DFT results

compound, symmetry, system, theory, remark, result
In/Nb co-doped tetragonal ZrO₂ (P42/nmc) with 3.12% In and 3.12% Nb on the cation sites, -, "no applied stress, one SQS realization with cell contents Zr₃₀InNbO₆₄", HSE06, the same calculation in r2SCAN+rVV10 missed its lab check, "direction-averaged clamped-strain static permittivity 57.8; lowest principal static dielectric constant at constant strain 18.4; intermediate principal component of the static permittivity tensor (clamped) 75.0; maximum principal static dielectric constant, strain-clamped 79.9"
gallium-doped wurtzite AlN (8.33% of cation sites), -, "no applied stress, one SQS realization with cell contents Al₄₄Ga₄N₄₈", r²SCAN+rVV10, -, effective CN of Al 4.0; average bond length of Al 1.889 angstrom; effective CN of Ga 4.0; average bond length of Ga 1.941 angstrom; effective CN of N 4.0; average bond length of N 1.893 angstrom
gaseous triethoxyphosphine (P(OEt)3), -, "C atom (bonded to 2 H, O and C; one of 3 alike), free gas-phase molecule", r²SCAN on r²SCAN+rVV10 geometries, -, "ground-state Bader charge of C 0.51 e; Q_Bader of C (final state, incl. core-hole charge) -0.57 e; full span of initial-state C 1s XPS shifts within the set of like atoms (highest − lowest) 0.18 eV"
"Si nitride Si-N bond cleavage by OH⁻ (SiH(OH)₂-NHSiH₃ cluster, aqueous phase)", -, "3 additional explicit H₂O, etchant at 1 mol L⁻¹, alternative pathway (associative) rather than the lowest found", PBE0-D3(BJ)/SMD//B3LYP-D4, this method missed its lab check; ωB97M-V's Si-N barriers are far below those from measured etch rates, Gibbs free energy barrier at 25 °C (largest rise from the reactants or any preceding minimum) 50.5 kJ/mol
gamma-ZrNiH₃, -, "geometry optimized at the r²SCAN level, axis convention a < c < b", LAK, -, ballistic conductance per unit area across the (111) plane 0.573 ×10¹⁵ S/m²
SiO2 on Si0.75Ge0.25(110) strained to Si, -, Si atom (bonded to 2 Si at 2.33 to 2.35 Å and 2 Ge at 2.36 to 2.37 Å; 2.7 Å into the Si0.75Ge0.25 from the interface) in a stack, HSE06, one small model of the interface, q_IAO(Si) in the ground state 0.03 e
"layered hexagonal phase of AlN with an yttrium cation fraction of 4.17%, constrained to stay flat", -, "no applied stress, one SQS realization with cell contents Al₄₆Y₂N₄₈", LDA, not checked against measurements, lattice parameter a 3.306 angstrom; c 4.151 angstrom
YCo₂B₂, "I4/mmm, No. 139", -, r²SCAN + Boltzmann transport, this method missed its lab check, "a-axis electron mean free path at 295 K, ρλ/ρ_ph 12.5 nm; c-axis electron mean free path at 295 K, ρλ/ρ_ph 10.8 nm; current-weighted electron MFP along a at 295 K 13.0 nm; current-weighted electron MFP along c at 295 K 11.6 nm"
Σ = 3 asymmetrical [11̄0] tilt boundary (772̄)/(1 1 10) in b.c.c. niobium, -, -, PBEsol, the same calculation in r2SCAN missed its lab check, γ_GB 0.972 J m-2
homogeneous gas reaction in which Ru(CH₂CHCHCH₂)(CO)₂ oxidatively adds SiH₄ to afford RuH(CH₂CHCHCH₂)(SiH₃)(CO)₂, -, -, ωB97X-D3(BJ), -, "net charge on the Ru atom in reactant 1 by Hirshfeld partitioning 0.31 e; Si–H bond length (reacting bond, second reactant) 1.48 angstrom; Mayer bond order in reactant 2 of the Si–H bond involved in the reaction 0.96; Hirshfeld (stockholder) charge of silicon in the second reactant 0.29 e"
gas-phase reaction WMe6 + H2O → WMe5(OH) + CH4, -, -, ωB97M(2)//PBE0-D3(BJ), not checked against measurements, 298 K reaction enthalpy -138.5 kJ/mol
gas-phase ligand exchange Nb((CH3)3CN)(N(CH3)2)3 + AlH3 → NbH((CH3)3CN)(N(CH3)2)2 + AlH2(N(CH3)2), -, -, ωB97M-V//ωB97X-D3(BJ), -, "κ_Eckart (highest TS, 100 °C) 1; κ_Eckart (highest TS, 200 °C) 1; κ_Eckart (highest TS, 300 °C) 1; κ_Eckart (highest TS, 400 °C) 1"
germanium on the gallium site with added hydrogen near the interface of a-SiO₂ on a-InGaZnO₄, -, 2.5 Å into the a-InGaZnO₄ from interface 1, HISS, one site in one model; not checked against measurements, "hydrogen binding energy (positive when bound, relative to the free atom) for E_F at the top of the valence band of amorphous InGaZnO₄ 5.69 eV; binding energy E_b referenced to an isolated H atom, positive for a bound state, for the Fermi level at the middle of the amorphous InGaZnO₄ band gap 3.91 eV; H binding energy with E_F at the conduction band edge of a-InGaZnO₄ (free-atom reference, positive = bound) 2.14 eV"
H₂* dissociation to 2 H* on CO/Ir(111) at a coverage of 5.8 CO/nm², -, supercell area of 1.03 nm², r²SCAN+rVV10//rev-vdW-DF2, not checked against measurements, energy of reaction with all species adsorbed separately -0.96 eV
"Si(111), with one H on each top Si atom", -, "etch step H(g) → H (on the site's own Si), with the surface's Si-Si (the named bond) parted, which frees SiH2(OH)2 (the first reaction of H• near the Si-Si back bond of (*Si)SiH(OH)2), 1.15 nm² cell", r²SCAN+rVV10, not checked against measurements, E_ads of the reactant prior to reaction (more negative = stronger binding) -0.06 eV
RuCl(CO)₃/RuAl(100) (Al-terminated), -, -, optB88-vdW//rev-vdW-DF2, "the same calculation in rev-vdW-DF2 missed its lab check; some starts fell apart, so it may be short-lived", "energy of formation from Ru(s), CH₄(g), H₂O(g), HCl(g) and H₂(g) 2.37 eV"
gaseous TaFCl4, -, -, PBE0-D3(BJ), -, "magnitude of the dipole moment 0.13 D; HOMO energy level -9.35 eV; calculated HOMO-LUMO energy gap 6.04 eV; vibrational zero-point energy 19.5 kJ/mol; standard molar entropy at 298 K 395 J/(mol K); strongest infrared absorption peak, harmonic wavenumber 412 1/cm"
aqueous equilibrium [B(OH)4]⁻ + C2H2O4 ⇌ [B(C2O4)(OH)2]⁻ + 2 H2O, -, "ligand, in any protonation state: oxalate", ωB97M-V/SMD//B3LYP-D4 with 12 explicit outer waters plus a DLPNO-CCSD(T) correction found without them, "not checked against measurements, and ωB97M-V/SMD's mean absolute error on binding constants is 1.8 log units", log_10 K (25 °C) 8.7
rhombohedral Bi₂Te₃, "R3̄m, No. 166", hydrogen interstitial, HSE06, -, "nearest-neighbour H–Te distance, charge state +1 1.94 angstrom; nearest-neighbour H–Bi distance, charge state -1 1.82 angstrom"
an isolated pair of neutral S and As atoms, -, "lowest electronic state found, head-on collision, by centre-of-mass energy", scalar-relativistic PBE0, not checked against measurements, r_min at 1000 eV 0.508 angstrom; r_min at 3000 eV 0.3353 angstrom
"bare NiSi (010) substrate (Pnma axes, b < a, c)", -, "C atom (bonded to 2 H, N and C) of intact adsorbed HNEtMe, surface coverage 0.89 nm⁻²", r²SCAN+rVV10, "the thin slab distorts; the surface is metastable, as it has a lower form", bonded C–H distance 1.09 angstrom; bonded C–N distance 1.50 angstrom; d_C-C 1.51 angstrom; Δz above the uppermost heavy atom of the adsorbate-free surface 2.4 angstrom
rhombohedral YOF, -, "nitrogen interstitial, at the chemical-potential limit giving the lowest formation energy, Δμ(N) = -1.03 eV (elemental reference)", r²SCAN with HSE06 band edges, a lower state may be missing; the guest may have taken a host atom's site; not checked against measurements, E_form at the VBM (q = -3) 16.53 eV
HF/Mo₅Si₃(110) (Si-terminated), -, -, rev-vdW-DF2, -, ΔZPE of adsorption 0.02 eV; net Bader charge of the adsorbate -0.10 e; work function change upon adsorption at one adsorbate per 1.01 nm² 0.56 eV; maximum harmonic vibrational wavenumber of the adsorbate 3511 1/cm
the 180° domain wall on (100) in tetragonal BaTiO3, -, at -2.5% biaxial strain across the polar axis, r²SCAN+rVV10, this method missed its lab check, 2ξ (tanh wall profile) 2.2 angstrom
zincblende GaAs, -, "phosphorus-on-gallium substitution, total magnetic moment 1 μB for q = +1 and 0 μB for q = 0, metastable configuration at q = 0", DD-r²SCAN + one-dimensional multiphonon theory with HSE06 coupling, "the same atoms are lower as another defect; other routes probably dominate; such values missed their lab check badly, and real capture can be far faster", "direct multiphonon-emission cross section for conduction-band electron capture at room temperature, q = +1 3.7e-15 cm²"
"La,Al-codoped polar orthorhombic (Pca2_1) HfO₂ with La on 3.12% and Al on 3.12% of the cation sites and compensating vacancies on 1.56% of the O sites", -, "no applied stress, one SQS realization with cell contents Hf₃₀LaAlO₆₃", HSE06, not checked against measurements, lattice parameter a 5.246 angstrom; b-axis lattice parameter 5.027 angstrom; c 5.083 angstrom
"P-doped silica glass (PSG, atomic P/Si = 1/8, Si₃₂P₄O₇₄ supercell)", -, "reaction Si-O + HF → Si-F + H-O of one molecule with one Si-O bond, reactant state with the molecule at the site, one scissile bond of 1.63 Å picked for a low-energy TS, attacked Si centre bearing 4 O, departing O bearing 2 Si at 127° to the scissile bond", r²SCAN+rVV10, the glass is a bond-switching model, partial charge of the attacked silicon from Bader analysis 3.27 e; Bader charge of the leaving oxygen -1.62 e; Bader charge on the F atom of the molecule -0.78 e; QTAIM charge of the transferred H atom 0.75 e
AlP, "F4̄3m, No. 216", "As_P at the (111) intrinsic stacking fault, charge state 0", PBEsol on rescaled r²SCAN geometries (VASP), not checked against measurements, "E_seg at the site nearest the fault plane, negative for binding -0.004 eV"
RhAl, Pm-3m, "Cu on Al's site at the antiphase boundary on (110), with a shift of 1/2[1-11], after sliding sideways from the ideal structure", PBEsol on r²SCAN geometries, not checked against measurements, "E_seg at the site nearest the fault plane, negative for binding 0.557 eV; segregation energy at the lowest-energy site near the fault (negative = bound) 0.278 eV"
surface-hydroxylated (0001) α-Al₂O₃ (areal density of bridging OH = 15.3 nm⁻²), -, "N atom (in C4H12NSi; bonded to 2 C and Si; accepting an H bond from O) of the adsorbed product of the step O-H* + SiH2(NEt2)2 → O-SiH2(NEt2)* + HNEt2, surface coverage 0.73 nm⁻²", PBEsol ΔSCF on r²SCAN+rVV10 geometries, "its lab check passed, but had no case like this; the product may have lower forms", N 1s core-electron binding energy (CEBE) from the adsorbate-free substrate's vacuum level on a scale anchored to one measured line 402.95 eV
bare W(110), -, "ordered monolayer of the carboxylic acid C13H26O2 (R-COOH → RCOO* + ½ H2, R = dodecyl), 3.54 molecules per nm², 1 per cell", rev-vdW-DF2, "this kind of calculation missed its lab check; such tilts were far too large; a carboxylate has bent over, and binds through its carbon too; a packing with broken molecules is lower, so the layer may not last", polar angle of the tail axis measured from the substrate normal 53 °
ZnCl₂ on clean amorphous InGaZnO₄, -, associative (non-dissociative) adsorption at 0.86 nm⁻², RPBE-D3//r²SCAN+rVV10, "not checked against measurements; one small patch, and a learned potential made the glass", adsorption energy E_ads (negative = exothermic) -2.24 eV